Hg3MgTe4 (P-43m) by r2SCAN+rVV10 => magnetic moment 0.00 μB per atom
GeMg2N4Pb (Pmn2_1) by r2SCAN => magnetic moment 0.00 μB per atom
PbMn4O8 (C2/m) by r2SCAN+U (remark: the magnetic order is undecided) => magnetic moment 1.08 μB per atom
Co2Ga3Y (Cmcm) by r2SCAN => magnetic moment 0.00 μB per atom
As4GeTh5 (Immm) by r2SCAN => magnetic moment 0.00 μB per atom
HgNiTh (Cmcm) by r2SCAN => magnetic moment 0.00 μB per atom
CsCu4Se3 (P4/mmm) by r2SCAN => magnetic moment 0.00 μB per atom
PbNi2InO6 (R3) by r2SCAN => magnetic moment 0.30 μB per atom
BaBiSb (P2_1/m) by vdW-DF-cx => magnetic moment 0.00 μB per atom
Gd3AuO6 (P-1) by r2SCAN => magnetic moment 0.00 μB per atom
InSe (P6_3mc) by r2SCAN+rVV10 => magnetic moment 0.00 μB per atom
GaH4K (Pnma) by r2SCAN => magnetic moment 0.00 μB per atom